Compound & Symmetry & System & experiment & Functional & Calculated E$_{gap}$ [eV] \\
\hline
CuInF$_4$ & C2/m & - & - & rev-vdW-DF2 & 0.00 \\
ZrO2 & Pca21 & (100) surface, 7.9 Å film & bulk ZrO2 (phase not stated): band gap 5.8 eV & DFT-LDA & 3.49 \\
ordered Zn$_{0.5}$Cd$_{0.5}$Te & I$\bar{4}$2d & (110)-oriented surface, d$_{slab}$ = 6.7 Å & - & DFT (PBEsol) & 1.57 \\
Ge$_4$Si$_3$C & P3m1 & (11$\bar{2}$0)-oriented surface, d$_{slab}$ = 5.7 Å & - & DFT (PBE) & 0.00 \\
wurtzite GaN & P63mc & (10-10) surface, 11.0 Å film & bulk GaN (wurtzite, P63mc): band gap 3.4 eV (at Γ) & DFT (PBEsol) & 1.61 \\
rock-salt LiCl & Fm-3m & (110) surface, 20.0 Å film & bulk LiCl (Fm-3m): band gap 9.5 eV (approximate, exciton absorption not clearly separated, optical absorption) & HSE06@PBE & 6.43 \\
MgHgSe2 & P3m1 & (11-20) surface, 8.5 Å film & - & PBE+D3 & 1.54 \\
palladium diarsenide & I4/mmm & atomically thin sheet, thickness 1 layer & - & LDA (VWN) & 0.00 \\